Calculated properties

N diffusion along the Σ11 (113)[1-10] symmetric tilt grain boundary in fcc Ag by r²SCAN (remark: this method missed its lab check) → solute segregation energy from the preferred site in bulk silver (negative for binding) -0.37 eV